AgAuIn2Nb2 (Amm2, orthorhombic) by r²SCAN+SOC (remark: doubtful: it includes the strain energy of another functional's geometry) => mixing enthalpy with respect to P63/mmc NbAuIn and P63/mmc NbAgIn 0.645 meV per atom